BaSrCd2Bi2H2 in P21/m, (2,2) superlattice | hybrid DFT (HSE06) (remark: doubtful) | extinction coefficient k at 589 nm: 0.678